First-principles data

* clinopyroxene MgGeO3 in C2/c, Si substituting for Ge, 1 in 8: PBEsol (remark: doubtful: the cell isn't fully relaxed) energy of substitution -3.28 eV
* VWCr2 in P4/mmm, Hf substituting for W, 1 in 8: r2SCAN+SOC energy of substitution 0.96 eV
* SrGe2 in Pnma, La substituting for Sr (9-fold site), 1 in 8: r2SCAN+D3(BJ)-ATM+SOC (remark: doubtful) energy of substitution -0.10 eV
* monoclinic Ag3F2S in C2/m, monoclinic, bromine on the sulfur site (Br_S), 1 in 5: PBEsol energy of substitution -0.18 eV